Na2Zr(OH)6 [P-3]
functional: r2SCAN+rVV10
m_e* (∥ ab): 7.4 m_0
electron effective mass along c: 1.5 m_0

PdAl2Cl8 [P2_1/c]
functional: r2SCAN+rVV10
conduction-band effective mass at 3° from the normal to the (001) plane: 13 m_0
electron m* (∥ b): 18 m_0
electron effective mass at 3° from the a axis: 39 m_0